crystal & space group & theory & result \\
\hline
CuFeCm2O6 & P21/c & r2SCAN+U & local magnetic moment on Cu -0.90 μB; local magnetic moment on Fe 3.79 μB \\
VSnTlF6 & #1 & r2SCAN+U & local magnetic moment on V 1.48 μB \\
Ba4RhSb & C2/c & r2SCAN & local magnetic moment on Rh 0.06 μB \\
PuPb2RbCl8 & #47 & r2SCAN+rVV10 & local magnetic moment on Pu 4.78 μB \\
MnCuBaTe3 & #63 & r2SCAN+rVV10 & local magnetic moment on Cu -0.05 μB; local magnetic moment on Mn 4.26 μB \\
Zn2FeP2O8 & #2 & r2SCAN+U & local magnetic moment on Fe 3.54 μB \\
In2NiGd & #63 & r2SCAN & local magnetic moment on Gd 7.14 μB; local magnetic moment on Ni -0.11 μB \\
InMnCeCl6 & #163 & r2SCAN+U+rVV10 & local magnetic moment on Ce 1.00 μB; local magnetic moment on Mn 4.50 μB \\